First-principles data

Within r2SCAN, an In atom (neighbours O at 2.06, 2.07, 2.24, 2.25 and 2.42 Å; H at 1.95 Å; nearest metal In at 3.12 Å; 1.95 Å from the defect) at an O vacancy holding two H (charge +2; as one H on metal and a hydroxyl; the missing O was bonded to 2 In and 2 Zn; nearest metals In at 2.1 Å, In at 2.2 Å, Zn at 2.6 Å, Zn at 3.1 Å and Zn at 3.2 Å) in amorphous In-Ga-Zn oxide (In:Ga:Zn = 2:1:3) (remark: not checked against measurements; a learned potential made the glass; without the cell's charged background, about 0.2 eV higher per unit of positive charge; with the core hole its sign may differ) is found to have an In 1s binding energy shift in the initial-state approximation, relative to the In mean in the pristine film of 0.24 eV and an In 1s binding energy shift in the initial-state approximation, relative to the same atom without the defect of 0.55 eV.
Within r2SCAN, an In atom (bonded to 5 O; 3.89 Å from the defect) at an O vacancy with one H 3.8 Å away (charge -1; as H on metal; the missing O was bonded to 1 Ga and 2 Zn; the metals nearest to the vacant site are In at 1.6 Å, In at 1.8 Å, Zn at 1.9 Å, Zn at 3.5 Å and In at 3.6 Å) in amorphous InGaZnO_x (In/Ga/Zn molar ratio 5/1/3) (remark: not checked against measurements; a learned potential made the glass; it may ionize in a larger cell; metals trap two of the electrons, and in HSE06 such forms are almost never as stable as charge +1; without the cell's charged background, about 0.2 eV higher per unit of positive charge; with the core hole its sign may differ) is found to have an In 1s binding energy shift in the initial-state approximation, relative to the In mean in the pristine film of 0.14 eV and an In 1s binding energy shift in the initial-state approximation, relative to the same atom without the defect of -0.08 eV.
An In atom (bonded to 5 O; to 6 O without the defect; 3.63 Å from the defect) at interstitial H (charge -1; as H on metal; nearest metals In at 1.8 Å, In at 2.1 Å, Ga at 2.7 Å, Ga at 2.8 Å and In at 3.2 Å) in amorphous InGaZnO_x (In/Ga/Zn molar ratio 2/3/1) was studied in r2SCAN (remark: not checked against measurements; a learned potential made the glass; the structure isn't a minimum in HSE06; usually not the lowest form at this charge; includes a lasting rearrangement of the glass; without the cell's charged background, about 0.2 eV higher per unit of positive charge; with the core hole its sign may differ), where its In 1s binding energy shift in the initial-state approximation, relative to the In mean in the pristine film equals -0.32 eV and its In 1s binding energy shift in the initial-state approximation, relative to the same atom without the defect equals -0.06 eV.
Within r2SCAN, an In atom (bonded to 5 O; to 6 O without the defect; 4.00 Å from the defect) at interstitial H (charge -1; as a hydroxyl; nearest metals Zn at 2.2 Å, In at 2.4 Å, In at 2.5 Å, In at 2.7 Å and In at 3.1 Å) in amorphous In-Zn oxide (In:Zn = 5:1) (remark: not checked against measurements; a learned potential made the glass; the structure isn't a minimum in HSE06; it may ionize in a larger cell; metals trap two of the electrons, and in HSE06 such forms are almost never as stable as charge +1; includes a lasting rearrangement of the glass; without the cell's charged background, about 0.2 eV higher per unit of positive charge; with the core hole its sign may differ) is found to have an In 1s binding energy shift in the initial-state approximation, relative to the In mean in the pristine film of 0.15 eV and an In 1s binding energy shift in the initial-state approximation, relative to the same atom without the defect of 0.28 eV.
An In atom (bonded to 5 O and 1 H; to 5 O without the defect; 2.17 Å from the defect) at interstitial H (charge -1; as H on metal; nearest metals In at 1.8 Å, In at 2.2 Å, Zn at 2.4 Å, Ga at 3.1 Å and Ga at 3.3 Å) in amorphous InGaZnO₄ was studied in r2SCAN (remark: not checked against measurements; a learned potential made the glass; usually not the lowest form at this charge; includes a lasting rearrangement of the glass; without the cell's charged background, about 0.2 eV higher per unit of positive charge; with the core hole its sign may differ), where its In 1s binding energy shift in the initial-state approximation, relative to the In mean in the pristine film equals -0.32 eV and its In 1s binding energy shift in the initial-state approximation, relative to the same atom without the defect equals -0.09 eV.
Within r2SCAN, an In atom (bonded to 6 O; 3.95 Å from the defect) at an O vacancy holding one H (charge -1; as H on metal; the missing O was bonded to 3 In and 1 Ga; nearest metals In at 2.2 Å, In at 2.6 Å, Ga at 2.7 Å, In at 2.8 Å and In at 3.3 Å) in amorphous InGaZnO_x (In/Ga/Zn molar ratio 5/1/6) (remark: not checked against measurements; a learned potential made the glass; it may ionize in a larger cell; metals trap two of the electrons, and in HSE06 such forms are almost never as stable as charge +1; without the cell's charged background, about 0.2 eV higher per unit of positive charge; with the core hole its sign may differ) is found to have an In 1s binding energy shift in the initial-state approximation, relative to the In mean in the pristine film of -0.29 eV and an In 1s binding energy shift in the initial-state approximation, relative to the same atom without the defect of -0.04 eV.
An In atom (bonded to 6 O; 3.79 Å from the defect) at an O vacancy holding two H (charge 0; as two H on metals; the missing O was bonded to 1 In and 2 Ga; nearest metals Ga at 1.6 Å, Ga at 2.1 Å, In at 2.4 Å, Ga at 3.2 Å and Ga at 3.6 Å) in amorphous In-Ga-O with In:Ga = 1:5 was studied in r2SCAN (remark: not checked against measurements; a learned potential made the glass; with the core hole its sign may differ), where its In 1s binding energy shift in the initial-state approximation, relative to the In mean in the pristine film equals 0.11 eV and its In 1s binding energy shift in the initial-state approximation, relative to the same atom without the defect equals -0.06 eV.
Within r2SCAN, an In atom (bonded to 5 O; 3.96 Å from the defect) at an O vacancy (charge +2; the missing O was bonded to 3 Ga; nearest metals Ga at 1.7 Å, Ga at 2.3 Å, Ga at 2.3 Å, Ga at 3.4 Å and Ga at 3.6 Å) in amorphous In-Ga-Zn oxide (In:Ga:Zn = 1:4:1) (remark: not checked against measurements; a learned potential made the glass; without the cell's charged background, about 0.2 eV higher per unit of positive charge; with the core hole its sign may differ) is found to have an In 1s binding energy shift in the initial-state approximation, relative to the In mean in the pristine film of -0.19 eV and an In 1s binding energy shift in the initial-state approximation, relative to the same atom without the defect of 0.25 eV.